At the r²SCAN level, a Zn atom (bonded to 5 O; 3.52 Å from the defect) at interstitial H (charge -1; as H on metal; nearest metals Zn at 1.7 Å, In at 2.1 Å, Zn at 2.3 Å, Ga at 2.6 Å and In at 3.2 Å) in amorphous In-Ga-Zn oxide (In:Ga:Zn = 1:1:2) (remark: such values missed their lab check; a learned potential made the glass; usually not the lowest form at this charge) shows a quadrupole coupling C_Q of ⁶⁷Zn of 32.1 MHz and a field-gradient asymmetry η of 0.66.

At the CCSD(T)//ωB97X-D3(BJ) level, the gas-phase dissociative electron attachment e⁻ + SiMe2(OEt) → SiMe2⁻ + OEt (remark: not checked against measurements; a structure keeps a stray imaginary mode) shows a thermochemical threshold energy at 0 K of 3.33 eV.

At the ωB97X-D3(BJ) level, gaseous Ga(NMe2)3⁺ (doublet, cation of: tris(dimethylamido)gallium) shows a shortest Ga-N distance (center to ligand) of 1.784 Å, a longest Ga-N distance (center to ligand) of 1.993 Å, a smallest N-Ga-N angle of 110 degrees and a largest N-Ga-N angle of 140 degrees.

According to LAK, interstitial O in a Ti3AlC(001)/m-HfO2(001)/Ti3AlC(001) stack (in HfO2 (monoclinic), d = 7.6 Å from the outer electrode plane at interface 1, 7.5x10^13 cm^-2) (remark: one site in one model; the defect moves or rebonds away from this site; a lone defect's would differ; far spins add noise; only one void was searched; not checked against measurements) has a formation energy at the electrode's Fermi level (against O2 molecules) of -4.72 eV.

According to r²SCAN, Sc-doped wurtzite GaN with Sc on 25% of cation sites (Ga36Sc12N48 SQS (one configuration), (0001) film strained biaxially by -3%, homogeneous +P to -P or reverse switching through the layered hexagonal structure) (remark: not checked against measurements) has a switching barrier of 545.4 meV per formula unit and an energy of the reversed state relative to the start, with the dopants left in place of 1.4 meV per formula unit.

At the r²SCAN + one-dimensional multiphonon theory with HSE06 coupling level, V(Si) in diamond cubic elemental silicon (space group Fd-3m) (M_tot = 0 μ_B at q = 0, M_tot = 1 μ_B at q = -1) (remark: the spin is unsure; the carrier changes its orbital on the way; from an extrapolated curve; such values missed their lab check badly, and real capture can be far faster) shows a direct multiphonon capture cross-section at 300 K (electron capture at charge 0) of 1.8e-15 cm².

At the ωB97M-V//ωB97X-D3(BJ) level, gaseous CoCp(CO)(PH3) (name: carbonyl(cyclopentadienyl)(phosphine)cobalt) (remark: not checked against measurements; spin-contaminated) shows an anion vertical detachment energy of 0.73 eV.

According to rev-vdW-DF2, the formation of Al(C2H5)2* and N(CH3)2* from Al(N(CH3)2)(C2H5)2* on the Al3Ta(110) surface terminated by aluminum (remark: this method puts whole depositions too far uphill) has a reaction energy (each species adsorbed separately) of 0.36 eV.

At the r²SCAN level, a C dangling bond (three Si back bonds) near the interface of SiO2 with the polar faces of 4H-SiC (0.8 Å into the 4H-SiC from interface 2, the C face, (000-1), of 4H-SiC against SiO2, total charge 0, reaction: C• + H2 → C-H + H) (remark: one path at one site in one model; the H2 is bound to the site; the released atom ends up bonded, not free; the same calculation in HSE06 missed its lab check) shows an energy of the transition state relative to the neutral dangling bond alone and H2 in the gas of 1.10 eV, an energy of the final state relative to the neutral dangling bond alone and H2 in the gas of 0.18 eV and a reaction energy from separated reactants to separated products of 0.39 eV.

At the transition-state theory on HSE06-D3(BJ)//r²SCAN+rVV10 level, the reaction [C11H19O2]* + MoCl5 → Cl* + [C11H19O2]MoCl4 at a full inhibitor layer of 2,2,6,6-tetramethyl-3,5-heptanedione (enol) (bound by Hthd + NH2* → C11H19O2* + NH3; 1.7 per nm²) on NH2/NH-terminated amorphous Si3N4 (4.3 NH2/nm², 4.3 NH/nm²) (lateral cell area 1.16 nm², under 10 Pa of gas) (remark: not checked against measurements; a structure isn't fully relaxed; from a constrained structure, not a true saddle; its edge-sharing tetrahedra may be unusually reactive; its electronic state is in doubt; one patch of a glass that a learned potential made; the final products' energy is unknown; the slab has a lower form; with estimated vibrations) shows a log10 of the net rate per site in s⁻¹, ignoring competing reactions (250 °C) of -46.7, a log10 of the net rate per site in s⁻¹, ignoring competing reactions (400 °C) of -36.7 and a log10 of the net rate per site in s⁻¹, ignoring competing reactions (550 °C) of -30.4.

According to harmonic transition-state theory on optB88-vdW//rev-vdW-DF2, Mo(CO)(ads) → Mo(ads) + CO(ads) on Mo(321) (remark: the same calculation in rev-vdW-DF2 missed its lab check on barriers) has a log10 of the forward rate constant in s⁻¹ (200 °C) of 9.5, a log10 of the forward rate constant in s⁻¹ (300 °C) of 10.2, a log10 of the forward rate constant in s⁻¹ (400 °C) of 10.7 and a log10 of the backward rate constant in s⁻¹ (300 °C, per site at unit coverages) of 10.9.

According to PBE0-D3(BJ)//ωB97X-D3(BJ), the gas-phase dissociation AlMe3(C2H4) → AlMe3 + C2H4 (remark: not checked against measurements) has a bond dissociation energy at 0 K of 0.33 eV.

At the HSE06 on r²SCAN geometries level, an In atom (with a share of the trapped electrons; neighbours O at 2.04, 2.05, 2.23, 2.35 and 2.49 Å; nearest metal Ga at 3.00 Å; 2.1 Å from the defect) at an O vacancy (charge 0; the missing O was bonded to 2 In and 2 Zn; nearest metals Zn at 1.7 Å, In at 1.9 Å, In at 2.1 Å, Zn at 2.6 Å and Zn at 3.2 Å) in a-InGaZnO4 (cooling rate 270 K/ps) (remark: such values missed their lab check, which had only other elements; a learned potential made the glass) shows a quadrupole coupling C_Q of ¹¹⁵In of -360 MHz and a field-gradient asymmetry η of 0.48.

According to rev-vdW-DF2//r²SCAN+rVV10, an inhibitor layer of isopropanol (bound by iPrOH → C3H7O* + ½ H2) on pristine Ru(0001) (1.57 nm² supercell) (remark: r2SCAN+rVV10 missed its lab check on layers' densities and losses) has a saturation coverage (until sites run out or further molecules gain over 0.8 eV less than the first) of 3.8 molecules per nm².

At the HSE06-D3(BJ)//r²SCAN+rVV10 level, the etch step (*O)3Si(OH) + HCl(g) + H2O(g) → (*O)3SiCl + H2O(g) + H2O(g) (HCl replacing OH, with H2O as the proton's relay) on amorphous SiO2 with a surface OH concentration of 4.1 × 10¹⁴ cm⁻² (initial Si site coordination: 4 O at 1.59/1.61/1.64/1.65 Å, A_cell = 1.45 nm²) (remark: r2SCAN+rVV10 missed its lab check on barriers; a higher saddle may lie on the way; one patch of a glass that a learned potential made; one site of one small amorphous model; the saddle covers only a later part of the step; the saddle covers only part of the step; the surface is metastable, as it has a lower form) shows a reverse barrier (from the adsorbed products) of 0.26 eV.

At the r²SCAN level, Cl substituting for Si at the coincidence interface of C54 TiSi2(001) with Si-terminated 3C-SiC(111) (one solute atom per 0.59 nm², matched at 3:7 surface cells, rotated by 10.7°, SiC strained by 1.6% and 1%, with a the shortest axis and c the longest) (remark: not checked against measurements; an idealized interface, with no sites tried inside the SiC) shows a segregation energy from a substitutional site in bulk TiSi2 (negative if bound) (most stable site) of -1.23 eV.

According to r²SCAN+rVV10, germanium-doped ZrO2 in the polar Pca2_1 phase, Ge on 6.25% of cation sites (mechanically free, single Zr30Ge2O64 SQS, monodomain, long axis as 1, polarization as 3, sign of P taken from the fluorite reference) (remark: not checked against measurements) has an elastic constant C44 of 78 GPa, an elastic constant C55 of 63 GPa and an elastic constant C66 of 101 GPa.

According to DD-RSH-CAM + a hydrogenic model with r²SCAN's band mass, Au(i) in 3C-carborundum (space group F-43m) (remark: a lower state may be missing; spin-orbit coupling matters here, and is left out; less sure for a partly filled d or f shell; this method missed its lab check) has a transition level above valence band (+1/0) of 2.40 eV and a transition level below conduction band (+1/0) of 0.04 eV.

At the r²SCAN+rVV10 level, NH2 on the bare (10-10) surface of wurtzite ZnO (molecular adsorption, coverage 0.75 nm⁻²) (remark: a self-trapped state could be lower; the gap nearly closes, so it's sensitive to the cell and method) shows a net Bader charge on the adsorbate of -0.50 e, a vacuum level shift on adsorption of -0.17 eV and a magnitude of the adsorbate's Hirshfeld spin moment of 0.00 μB.

According to PBEsol, interstitial H at the Σ7 (321)[-111] symmetric tilt grain boundary in CsCl-type RuAl (one solute atom per 1.00 nm²) (remark: not checked against measurements) has a segregation energy from an interstitial site in bulk RuAl (negative if bound) (most stable site) of -0.42 eV.

At the harmonic transition-state theory on optB88-vdW//rev-vdW-DF2 level, the RhH(CO)4 + O → RhH(CO)3 + CO2 reaction with all species adsorbed on Rh(111) (remark: the same calculation in rev-vdW-DF2 missed its lab check on barriers; the barrier may be far too high, as the path may not begin at the reactant's lowest pose; only an estimate, as no saddle converged) shows a log10 of the backward rate constant in s⁻¹ (300 °C, per site at unit coverages) of -1.6.

According to HSE06 band edges on the r²SCAN+rVV10 line-up, a shorted capacitor of wurtzite Al0.67Sc0.33N (0001) between Mo(110) electrodes (8 cation planes thick, ordered alloy with zigzag chains of the rarer cation, bcc Mo strained to fit the film, abrupt single-domain model, with 2/3 N added for each outermost cation at its top interface, polarized away from the top interface) (remark: this method missed its lab check; an electrode reconstructed) has an electron barrier (interface that the polarization points away from) of 2.12 eV, an electron barrier (interface that the polarization points toward) of 1.70 eV, a hole barrier (interface that the polarization points away from) of 2.01 eV and a hole barrier (interface that the polarization points toward) of 2.43 eV.

According to RPBE ΔSCF on r²SCAN+rVV10 geometries, a B atom (in B2H4; bonded to 4 H and B) of reacted B2H6 (split into B2H4 (on Ir and O) and 2 × H (on Ir)) on p(2×2)-O/Ir(111) (0.25 ML, fcc hollow) (surface coverage 0.98 nm⁻²) (remark: its lab check passed, but had no case like this; other products may be lower) has a core-level B 1s binding energy (from the Fermi level, calibrated to one measured line) of 188.47 eV.

According to LDA on r²SCAN+rVV10 geometries, an unsupported 8-cation-layer HfO2 (100) slab cleaved from the tetragonal P42/nmc phase (Miller indices referred to a 3.6 × 3.6 × 5.2 Å cell, under +3% biaxial strain, clean surfaces) (remark: not checked against measurements; the film left that phase as it relaxed, and what it became depends on the search) has an excess energy per surface area (mean of both faces, relative to the equally strained crystal) of 1.467 J/m², an energy relative to the bulk monoclinic (P21/c) phase without strain of 649.9 meV per cation and a magnitude of the difference between its faces' vacuum levels of 0.00 eV.